Task: estimate the SCAN+rVV10 result for monoclinic Ag5Au2 (space group C2/m) (+2% isotropic strain within the (100) plane).
Answer: electronic DOS in a window of about ±0.2 eV centered on the Fermi energy 0.261 states/eV per atom

Task: estimate the rSCAN result for dhcp Pd.
Answer: electronic DOS in a window of about ±0.2 eV centered on the Fermi energy 2.133 states/eV per atom and average vF 2.366 10⁵ m/s